Calculated properties

| compound | space group | system | method | remark | result |
|---|---|---|---|---|---|
| orthorhombic antimony(III) selenide | Pnma, #62 | vanadium-on-Sb substitution, Wyckoff position 4c, coordinated by 5 Se at an average distance of 2.84 Å | r2SCAN+rVV10 with HSE06 band edges | less sure for a partly filled d or f shell; this method missed its lab check | transition level above valence band (+1/0) 0.58 eV; transition level below conduction band (+1/0) 0.83 eV; transition level above valence band (0/-1) 0.83 eV; transition level below conduction band (0/-1) 0.58 eV |
| 4H-carborundum | - | F–Si complex (F_{i}–Si_{C}), at the h site of C, total magnetic moment 0 μ_B for q = +1 and 1 μ_B for q = 0, metastable configuration for q = +1 | DFT-HSE06 | one charge is never the lowest (negative U) | transition level above valence band (+1/0) 1.88 eV; transition level below conduction band (+1/0) 1.26 eV |
| single interstitial Ni atom in a-MgAl2O4 | - | lowest-energy site per supercell, averaged over supercells | DD-PBE0 on r2SCAN geometries | not checked against measurements; a learned potential made the glass | transition level above valence band (+2/+1) 3.82 eV |
| normal spinel magnesium aluminum oxide | - | Se-on-O substitution (Se_{O}) | DD-RSH-CAM | the host's gap may be too wide | transition level above valence band (+4/+2) 2.58 eV; transition level below conduction band (+4/+2) 6.65 eV |
| alpha-quartz silicon dioxide | P3221, #154 | Li–C complex (Li_{i}–C_{O}), spin magnetic moments of 1 and 0 μB in charge states 0 and -1, respectively | HISS | this method missed its lab check | transition level above valence band (0/-1) 5.15 eV; transition level below conduction band (0/-1) 3.83 eV |
| InAl3As4 | P-43m, #215 | Ta at an interstitial site (Ta_{i}), ordered alloy | G0W0@r2SCAN + r2SCAN relaxation energies | a lower state may be missing; spin-orbit coupling matters here, and is left out; less sure for a partly filled d or f shell; not converged with the cell's size; not checked against measurements | transition level above valence band (0/-1) 2.15 eV |
| ferroelectric SBT | - | B-on-Sr substitution (B_{Sr}) | HSE06 + a hydrogenic model with r2SCAN's band mass | the host's gap is unsure; this method missed its lab check | transition level above valence band (+1/0) 3.76 eV; transition level below conduction band (+1/0) 0.00 eV |
| beta-Si3N4 | P63/m | Al on Si's site next to interstitial H, net spin 0 μB at charge 0 and 1 μB at charge -1, in a metastable form at charge -1 | DD-r2SCAN | one charge is never the lowest (negative U) | transition level above valence band (0/-1) 6.29 eV; transition level below conduction band (0/-1) 0.66 eV |
| zinc-blende GaAs | F-43m | N on As's site next to interstitial H, net spin 1 μB at charge 0 and 0 μB at charge -1, in a metastable form at charge -1 | DD-r2SCAN | one charge would lose its carrier to a band | transition level above valence band (0/-1) 1.35 eV; transition level below conduction band (0/-1) 0.00 eV |
| Ga7AlAs8 | F-43m, #216 | B at an interstitial site (B_{i}), ordered alloy | DD-RSH-CAM | a lower state may be missing; spin-orbit coupling matters here, and is left out; a charge may not be stable; the guest may have taken a host atom's site; this method missed its lab check | transition level above valence band (+3/+1) 0.05 eV; transition level below conduction band (+3/+1) 1.66 eV |
| wurtzite AlN | P63mc | C on N's site next to Zr on Al's site, in its lowest form at each charge | DD-r2SCAN | not checked against measurements | transition level above valence band (0/-1) 6.06 eV; pressure coefficient of the transition level's height above the valence band (0/-1) 10 meV/GPa; pressure coefficient of the transition level's depth below the conduction band (0/-1) 34 meV/GPa |
| m-hafnium dioxide | - | Sc–S complex (Sc_{Hf}–S_{O}), ground-state configuration in each charge state | DFT-HSE06 | not checked against measurements | transition level above valence band (+1/-1) 2.37 eV; pressure coefficient of the transition level's height above the valence band (+1/-1) 0 meV/GPa; pressure coefficient of the transition level's depth below the conduction band (+1/-1) 1 meV/GPa |